DFT results

According to r²SCAN with a full core hole, an O atom (neighbours Ga at 1.81 Å (which has 4 O), Zn at 1.92 Å (4 O), Zn at 1.97 Å (4 O)) in amorphous In-Ga-Zn oxide (In:Ga:Zn = 1:3:6) (defect-free, quenched sample 8, 1 eV broadening, energy scale calibrated to ZnO's measured peak) (remark: not checked against measurements; a learned potential made the glass) has an O K-edge XANES peak height (absolute cross section, peak 1 of 4) of 0.98 Mb, a σ_abs at O K-edge peak 2 of 4 of 1.14 Mb, an O K-edge absorption cross section at the 3rd of 4 peaks of 0.40 Mb and an O K-edge absorption cross section at the 4th of 4 peaks of 0.40 Mb.

According to r²SCAN with half a core hole, an O atom (neighbours In at 2.06 Å (which has 5 O), In at 2.15 Å (5 O), In at 2.20 Å (5 O), In at 2.33 Å (6 O)) in amorphous In₂O₃ (a-In₂O₃) (pristine, quenched model 6, 1 eV broadening, energies calibrated against the measured ZnO peak) (remark: not checked against measurements; a learned potential made the glass) has an O K-edge XANES peak height (absolute cross section, peak 1 of 2) of 1.25 Mb and a σ_abs at O K-edge peak 2 of 2 of 0.82 Mb.